Computed values

1. NaCaSbCl₆ in P312, #149: PET-OMat-S (machine-learned potential) arithmetic mean of the Voigt and Reuss shear moduli 6.85 GPa, isotropic Young's modulus in the Voigt–Reuss–Hill (VRH) scheme 18.03 GPa, c11 33.20 GPa, c12 17.18 GPa, c13 9.53 GPa, c33 18.65 GPa
2. Y4PdNi2Zn in R-3m: r2SCAN meta-GGA c33 125.7 GPa, c44 32.26 GPa, Poisson's ratio (Voigt–Reuss–Hill average) 0.331, longitudinal wave velocity of the polycrystalline aggregate 4.422 km s⁻¹, polycrystalline transverse sound velocity 2.223 km s⁻¹, θD from elastic constants 270.9 K
3. LuNi₄Ga₂Al in R3̄m, #166: r2SCAN meta-GGA volume per atom 13.7 Å³ per atom
4. SiC in P3m1, #156: HSE06 hybrid DFT calculated minimum vertical band gap 3.887 eV; vs experiment: SiC (3C, F-43m): smallest direct gap 6.0 eV (298 K)